Simulation summary

Sn₂CaS₅ (Pmmn, orthorhombic)
functional: r²SCAN+D3(BJ)
hole mass (harmonic mean over directions): 0.832 m_e

Pb2ZnO2Cl2 (C2/m)
functional: r²SCAN+rVV10
hole mass (harmonic mean over directions): 1.067 m_e

LiCd2GaTe4 (I-42m)
functional: TASK
hole mass (harmonic mean over directions): 0.358 m_e

SnHfS₄ (Imma, orthorhombic)
functional: GGA-PBEsol
hole mass (harmonic mean over directions): 0.323 m_e